Computed values

## cubic K₂NiHgH₆ in Fm-3m, No. 225
r2SCAN+rVV10 results
volume per atom: 13.1 A^3/atom

## rhombohedral TiVN₂ in R-3m, No. 166, spin-restricted
PBE results
volume per atom: 9.1 A^3/atom

## NaLiNiP2 in Cmcm
r2SCAN results
volume per atom: 16.6 A^3/atom

## trigonal LiLuTe₂ in P-3m1, No. 164
r2SCAN+rVV10 results
volume per atom: 27.4 A^3/atom

## Ba2CrRuO6 in P63mc
PBE+U results
volume per atom: 13.7 A^3/atom

## monoclinic Y₄Pd₃ in C2/m, No. 12
r2SCAN results
volume per atom: 24.0 A^3/atom

## tetragonal Zr₃P in I-4, No. 82
r2SCAN results
volume per atom: 19.8 A^3/atom

## tetragonal Rb₃CdF₅ in P4/mmm, No. 123
r2SCAN results
volume per atom: 20.6 A^3/atom